Computed values

Within HSE06+BSE, CuCNS (space group P63mc) (+2.25% shear strain between [0001] and [11-20]) is found to have an index of refraction n at a wavelength of 589 nm accounting for electron-hole attraction of 2.319. Within DFT (r2SCAN), Ca₂Cu₂ZnO₂S₂ (space group I4/mmm, tetragonal) (-3% (100) biaxial strain) is found to have a c of 16.57 Å, a D_calc of 4.857 g/cm^3, a mean NN distance of 2.221 Å, a smallest first-neighbour distance of oxygen of 1.901 Å, a maximum first-shell O–neighbour separation r_max of 2.002 Å and a relative change in the (100) interplanar spacing of 2.182 %. Within DFT (r2SCAN), Rb3KCu2Sb2 (space group Pm) (-2.4% uniaxial strain along [100]) is found to have a maximum first-shell K–neighbour separation r_max of 4.633 Å and an average strain perpendicular to the loading direction of 1.022 %. Within r2SCAN+rVV10, Ge2SSe3 (space group Pm) is found to have an average distance from the Ge site to its 6 nearest neighbors of 2.520 Å.